Task: estimate the SevenNet-0 (machine-learned potential) result for tetragonal NiAgSi4 in P4/mmm (-1% biaxial strain parallel to (001)).
Answer: energy relative to the unstrained cell 0.719 meV/atom and mean in-plane stress, positive in tension -0.734 GPa

Q: What does PBE give for orthorhombic SbAl3P3As in Pmm2?
A: The formation energy is -0.25 eV per atom.

Q: What does GFN1-xTB (tight binding) give for cubic CdZnGa4O8 in F-43m?
A: The volume is 11.9 Å³ per atom.

Q: What does PBE give for trigonal TiSiC2 in P3m1 (uniaxial strain ∥ [1-100]: -1.6%)?
A: The mean transverse strain is 0.402 %.